Calculations on the reaction HfCp(NH)* → Hf(Cp)* + NH* on Hf/N-terminated HfN(100) with RPBE//rev-vdW-DF2 (remark: this method puts whole depositions too far uphill) yield a ΔE_rxn (species adsorbed separately) of 1.51 eV.
Calculations on the reaction H2* + I* → HI* + H* on Al/Cu-terminated θ-CuAl2(101) with r2SCAN+rVV10//rev-vdW-DF2 (remark: not checked against measurements) yield a ΔE_rxn (species adsorbed separately) of 1.26 eV.
With r2SCAN+rVV10//rev-vdW-DF2, we obtain for the reaction TaHCp2(NH)* → TaHCp2* + NH* on N-terminated ε-TaN(10-11) (remark: this method puts whole depositions too far uphill; an adsorbate's ring lies on the surface, and has nearly left its metal) a ΔE_rxn (species adsorbed separately) of -0.43 eV.
With HSE06-D3(BJ)//r2SCAN+rVV10 with a CCSD(T) cluster correction, we obtain for the reaction O-SiH3* + OH → O-SiH2(OH)* + H (ligand's substitution by a radical; following O-H* + SiH3(NiPr2) → O-SiH3* + HNiPr2; the grafted Si is bonded to one O of the surface) on OH-terminated α-cristobalite SiO2(101) with 4.9 OH nm⁻² as single silanols (1.63 nm² cell) (remark: not checked against measurements) a reaction energy after byproduct desorption, relative to the separated reactants of -2.01 eV, an E(adsorbed products before desorption) − E(separated reactants) of -2.05 eV and an energy cost of releasing the product molecule from the surface into the gas phase of 0.04 eV.
With RPBE//r2SCAN+rVV10, we obtain for the reaction O-H* + O-La(OH)2* → (O)2La(OH)* + H2O (condensation; following O-H* + LaCp3 → O-La(C5H5)2* + CpH and then O-La(C5H5)2* + H2O → O-La(C5H5)(OH)* + CpH and then O-La(C5H5)(OH)* + H2O → O-La(OH)2* + CpH; the grafted La is bonded to one O and two OH of the surface) on hydroxylated α-Al2O3(0001), with 15.3 bridging OH per nm² (1.37 nm² cell) (remark: not checked against measurements) an energy of the separated products relative to the initial state of 1.14 eV, a best-site reaction energy to the separated products of 1.02 eV, a reaction energy excluding product desorption of 0.55 eV and an energy cost of releasing the product molecule from the surface into the gas phase of 0.59 eV.
Calculations on the Ir(100) surface reaction Ir(cod)* → Ir(cyclo[CH2CH2CHCHCH2CHCHCH])* + H* (cod: 1,5-cyclooctadiene) with rev-vdW-DF2 (remark: this method puts whole depositions too far uphill) yield a ΔE_rxn (species adsorbed separately) of -0.08 eV.
With rev-vdW-DF2//r2SCAN+rVV10, we obtain for the reaction OH* + aniline → NHPh* + H2O (surface group's replacement) on hydroxylated hexagonal La2O3(0001), with 10.0 OH per nm² (1.20 nm² cell) (remark: not checked against measurements; the product isn't quite the equation's) a net reaction energy including product desorption, from separated reactants to separated products of 0.61 eV, an energy of reaction from isolated reactants to adsorbed products, before any product desorbs of -0.10 eV and an E_des (product) of 0.72 eV.
With rev-vdW-DF2, we obtain for the reaction H2* + Cl* → HCl* + H* on Ni/Si-terminated NiSi(010) (axes b < a < c) (remark: not checked against measurements) a ΔE_rxn (species adsorbed separately) of 0.75 eV.
With r2SCAN+rVV10//rev-vdW-DF2, we obtain for the elementary step Al(C2H5)2(CH3O)* → Al(C2H5)(CH3O)* + C2H5* on the Al-terminated D0₂₃-ZrAl3(110) slab (remark: this method puts whole depositions too far uphill) a ΔE_rxn (species adsorbed separately) of -0.09 eV.
With rev-vdW-DF2, we obtain for *CH3C(CH3)OH → *CH3C(CH3)O + *H over Pt(111) (remark: not checked against measurements) a ΔE_rxn (species adsorbed separately) of 0.14 eV.
With r2SCAN+rVV10, we obtain for the reaction Na-O + H2 → Na-H + H-O of one molecule with one Na-O bond in Na2Si2O5 in the amorphous state (at one 2.41 Å bond picked for a low transition state, with the attacked Na bonded to 4 O, and the leaving O to 1 Si and 4 Na at angles of 76°, 89°, 112° and 137° to the bond) (remark: this method missed its lab check on reaction energies; a learned potential made the glass; other bonds change too; the search is unsure in glasses with a metal) a product-state energy with the free molecule plus empty glass as the zero of energy (negative = more stable) of 1.32 eV.
With optB88-vdW//rev-vdW-DF2, we obtain for loss of one H atom from adsorbed CH3CH(CH3)NCHCH3 to the surface, forming CH3CH(CH3)NCCH3* and H*, on Al-terminated Ni2Al3(10-11) (remark: not checked against measurements) a ΔE_rxn (species adsorbed separately) of -0.01 eV.
Calculations on the ligand transfer F* + SiF3Cl → Cl* + SiF4, which hands Cl to a top Ga atom (originally bonded to 3 F and 2 O) on fluorinated β-Ga2O3(010), with 11.6 F per nm² (1.37 nm² cell) with RPBE//r2SCAN+rVV10 (remark: not checked against measurements; the ligand ends on another atom; the surface is metastable, as it has a lower form) yield an energy of the separated products relative to the most strongly bound state found of -0.52 eV.
With RPBE//rev-vdW-DF2, we obtain for the reaction N(CH3)2* → CH3NCH2* + H* on Si/Ti-terminated Ti5Si3(0001) (remark: not checked against measurements; the program warned about an electronic state) a ΔE_rxn (species adsorbed separately) of -1.05 eV.
With HSE06-D3(BJ)//r2SCAN+rVV10, we obtain for the etch step SOCl2(g) → 2 Cl (each on 1 Ti) + SO (on 2 O and 1 Ti) (SOCl2 breaking its S-Cl bond) on clean TiO2-terminated (001) surface of tetragonal SrTiO3 (1.21 nm² cell) (remark: not checked against measurements) a reaction energy with the separated reactants as the zero of energy of -4.23 eV.
Calculations on the reaction 2 Sb (top layer) → Sb2(g) + a dimer vacancy (desorption of a group V dimer) at the two atoms of one dimer (bare Sb and bare Sb) on adsorbate-free GaAs(001)-β2(2×4) (the dimer is a top one, 2.55 nm² cell) with ωB97M-V//r2SCAN+rVV10 (remark: not checked against measurements; its electronic state is in doubt) yield a reaction energy including product desorption of 4.02 eV.
Calculations on the HfSi(210) surface reaction SiF2CH3* → SiFCH3* + F* (Si-terminated slab, cell edges b < c < a) with r2SCAN+rVV10//rev-vdW-DF2 (remark: not checked against measurements) yield a ΔE_rxn (species adsorbed separately) of -0.12 eV.
Calculations on the reaction I* + H* → HI(g) (recombinative desorption) at neighbouring atoms of two dimers in one row (Ge-I and Sn-H) on otherwise H-saturated Ge(001)(2×1) (2.56 nm² cell) with RPBE//r2SCAN+rVV10 (remark: not checked against measurements) yield a reaction energy including product desorption of 1.47 eV.
With r2SCAN+rVV10//rev-vdW-DF2, we obtain for CH3OH(ads) → CH3O(ads) + H(ads) on Rh(111) at a F precoverage of 11.9 nm⁻² (1.01 nm² cell) (remark: not checked against measurements; the slab's lower magnetic state isn't used) a ΔE_rxn (species adsorbed separately) of 1.46 eV.
Calculations on the reaction Al(Me-amd)(C2H5)* → Al(Me-amd)* + C2H5* on Al/Ru-terminated RuAl(110) (Me-amd: N,N'-dimethylacetamidinate) with RPBE//rev-vdW-DF2 (remark: this method puts whole depositions too far uphill) yield a ΔE_rxn (species adsorbed separately) of -0.46 eV.
With optB88-vdW//rev-vdW-DF2, we obtain for the reaction H2* → 2 H* on Al/Rh-terminated RhAl(110) precovered with 15.8 Al per nm² (1.01 nm² cell) (remark: not checked against measurements; the surface itself rearranges) a ΔE_rxn (species adsorbed separately) of -0.38 eV.
Calculations on the etch step (*N)(*O)2SiF + HF(g) → (*N)(*O)SiF2 + *OH (HF breaking the Si-O back bond, with a neighbouring group of the surface as the proton's relay) on amorphous Si2N2O surface bearing 1.7 NH2 groups, 3.4 OH groups and 3.4 NH groups per square nanometer (at the Si that starts bonded to F at 1.59, O at 1.62, O at 1.62 and N at 1.70 Å, whose 1.62 Å bond breaks, 1.18 nm² cell) with HSE06-D3(BJ)//r2SCAN+rVV10 (remark: not checked against measurements; its edge-sharing tetrahedra may be unusually reactive; one patch of a glass that a learned potential made; one site of one small amorphous model; the surface is metastable, as it has a lower form) yield a product energy minus the sum of the isolated reactant energies of -0.31 eV.
Calculations on CH3CC(ads) → CH2CC(ads) + H(ads) on Al/Cu-terminated η2-CuAl(001) in the b < c < a axis setting with optB88-vdW//rev-vdW-DF2 (remark: not checked against measurements) yield a ΔE_rxn (species adsorbed separately) of 0.03 eV.
With optB88-vdW//rev-vdW-DF2, we obtain for the reaction Ni(tmeda)(C2H5)Cl* → Ni(tmeda)Cl* + C2H5* on Al-terminated NiAl(100) (tmeda: tetramethylethylenediamine) (remark: this method puts whole depositions too far uphill; a bond is so stretched that an adsorbate may be little more than its pieces; a pose with a barely broken bond is lower) a ΔE_rxn (species adsorbed separately) of -2.59 eV.